1. YNaP2O7 (P2_1): r²SCAN C44 15.0 GPa, C55 20.7 GPa, C66 47.1 GPa, C15 -10.3 GPa, C25 -4.3 GPa, C35 -14.0 GPa
2. Ta4CP2 (P-62m): r²SCAN minimum tantalum–carbon bond distance d_min 2.17 Å, minimum tantalum–phosphorus bond distance d_min 2.52 Å
3. CuMnGaSe3 (Cm): r²SCAN C44 29.2 GPa, C55 25.4 GPa, C66 16.1 GPa, C15 -3.1 GPa, C25 -6.9 GPa, C35 9.9 GPa
4. LiEuTiO4 (Pbcm): r²SCAN bulk elastic modulus 116 GPa
5. Cu3NiZr2Si4 (P-4m2): r²SCAN average Bader volume per Zr atom 14.1 Å^3, average Bader volume per Ni atom 13.0 Å^3, average Bader volume per Cu atom 12.6 Å^3, average Bader volume per Si atom 15.3 Å^3
6. TiInSe2 (P-6m2): r²SCAN CIE L* 72, CIELAB red-green coordinate a* -4, CIELAB b* (+ yellow, − blue) 20, chroma (C*ab) 21
7. PbPrO2Cl (P21/m): r²SCAN EFG tensor eigenvalue Vzz for Pb -19.6 ×10²¹ V/m², η of the EFG at Pb 0.14, EFG tensor eigenvalue Vzz for Cl -0.92 ×10²¹ V/m², η of the EFG at Cl 0.80, magnitude of CQ(Cl) 1.82 MHz, highest Cl NQR frequency 1.00 MHz
8. SrHg2In2 (I4/mmm): r²SCAN Sr 4d contribution to N(EF) in states per eV per Sr atom 0.43, Hg 5d contribution to N(EF) in states per eV per Hg atom 0.020, In 5s contribution to N(EF) in states per eV per In atom 0.066, In 5p contribution to N(EF) in states per eV per In atom 0.44